DFT results

compound	symmetry	functional	energy of formation [eV per atom]	expt.
Pb2FeVO6	P4/mmm	r²SCAN+U	-1.7	-
rhombohedral Lu2Cr3O12	R32	r²SCAN+U	-2.4	-
orthorhombic TiNiAl2	Cmcm	r2SCAN	-0.5	-
triclinic La4Mn3HfO12	P-1	PBE	-2.8	-
cubic MgO2	Pa-3	PBE0	-1.7	formation enthalpy -148.9 kcal/mol (298 K)
monoclinic SrSi2O5	C2/c	PBE	-2.8	-
Cd3FeO5	P1	r²SCAN+U	-1.2	-
orthorhombic CuAlTeSe	Pnma	PBE	-0.4	-
orthorhombic CoMoCl5	Cmme	r²SCAN+U+rVV10	-1.1	-
half-Heusler HfPtGe	F-43m	PBE	-1.0	-
Hg2NBr	P63/mmc	r²SCAN+D4	0.1	Hg2NBr (phase not stated): formation enthalpy 15 kcal/mol
tetragonal Mn2CoNi2	I4/mmm	r2SCAN	-0.1	-
rhombohedral Pt3PbBiS2	R-3m	r2SCAN	-0.4	-
triclinic CoTiO2(OH)3	P1	r²SCAN+rVV10	-1.8	-
rhombohedral Pd2PbSn3	R3m	r2SCAN	-0.3	-
defect chalcopyrite CdGa2Se4	I-4	r²SCAN+rVV10	-0.7	-
tetragonal TiV4C4	I4/m	r2SCAN	-0.7	-
monoclinic P3N3Br10	Cm	r²SCAN+rVV10	-0.3	-
tetragonal FeCo2Si2	I4/mmm	PBE	-0.1	-
monoclinic MgB2O4	Pc	r²SCAN+U	-2.8	-
Sr2TmNbO6	Imm2	r2SCAN	-3.4	-
orthorhombic RbAuS	Pnma	r²SCAN+rVV10	-0.8	-
ramsdellite MnO2	Pnma	r²SCAN+U	-1.8	formation enthalpy -520.1 kJ/mol (orthorhombic, 298 K)
hexagonal Pr3Tm3AuBi2	P-62m	r2SCAN	-0.8	-